hybrid DFT (HSE06) predicts that the tetragonal Li2EuGeS4(100) surface [#121] (9.7-Å-thick slab) has a net spin moment of 0.88 μB per atom.

HLE17 gives Mo2S3Te [C2/m] an orientationally averaged effective hole mass (harmonic average) of 1.287 m₀.

SevenNet-0 (machine-learned potential) predicts that the monoclinic Sc2Zr2N3(001) surface [#12] (10.9-Å-thick slab) has an E_surf of 1.17 J m⁻².

PET-OMat-S (machine-learned potential) predicts that Y at the Sr position (Y_Sr) in tetragonal SrMg6Ag2 [#123] (substituted fraction x = 1/4) has a substitution energy E_sub of 0.20 eV.

DFT (r2SCAN) predicts that a neutral Ag vacancy in CsAgSe4 [P212121] (24-atom cell, from the pure elements) has an energy of formation of 1.03 eV.

DFT (PBEsol) gives neutral interstitial C (C_i) in orthorhombic Si15C [#35] (in the silicon-rich limit, using a cell of 32 atoms) an energy of formation of 1.49 eV.

hybrid DFT (HSE06) gives the cubic CrSbSe(001) surface [#198] (6.3-Å-thick slab) an ionization potential (IP) of 5.28 eV.

DFT-LDA predicts that a neutral Ga vacancy (site 3 of 6) in Ga6P3As2Sb [Pm] (24-atom cell, from the pure elements) (remark: doubtful: it includes the strain energy of another functional's geometry) has an energy of formation of 2.87 eV.

r2SCAN+D3(BJ)-ATM gives Ag at the Mo position (Ag_Mo) in wolframite-type magnesium molybdate (substituted fraction x = 1/4) a total spin magnetic moment of the cell of 1 μB and a largest atomic spin magnetic moment of 0.409 μB.

SG4 gives Li at the Pt position (Li_Pt) in L11 PtCu (substituted fraction x = 1/16) (remark: doubtful: it includes the strain energy of another functional's geometry) a substitution energy E_sub of 0.06 eV.

MACE-MPA-0 (machine-learned potential) predicts that the neutral Sr vacancy (V_Sr) (site 3 of 3) in hexagonal Sr7Au3 [#186] (in the strontium-rich limit, using a cell of 40 atoms) has an energy of formation of 1.05 eV.

hybrid DFT (HSE06) gives MnNiCu2 [I-4m2] a net spin moment of 1.17 μB per atom.